First-principles data

Q: What does DFT-PBEsol give for URhAl in P-62m (+2.25% axial strain in the [0001] direction)?
A: The near-Fermi-level density of states (DOS, window half-width ≈ 0.2 eV) is 1.660 states/eV per atom, the spin polarization near the Fermi level is 50.03 %, the maximum local spin moment is 1.592 Bohr magnetons, the strain energy E_s is 3.261 meV atom⁻¹ and the uniaxial stress σ (positive in tension) is 2.702 GPa.
Measurements on unstrained URhAl (ZrNiAl type, P-62m) find an ordered moment of 0.94 μB (for U, polarized neutron diffraction).

Q: What does HSE06+D3(BJ) give for WSnS2Se2 in R3m (remark: doubtful)?
A: The computed E_gap is 0.24 eV.

Q: What does DFT-PBEsol give for WNi4Al in F-43m (at the lattice parameters of WMn4Al) (remark: doubtful)?
A: The maximum local spin moment is 0.121 Bohr magnetons.

Q: What does PET-OMat-S (machine-learned potential) give for Tl2LiMnH6 in P-3m1 (remark: doubtful: it relaxed to a cell whose proportions differ from the given one's by over 8%)?
A: The ΔE_f is 0.05 eV atom⁻¹.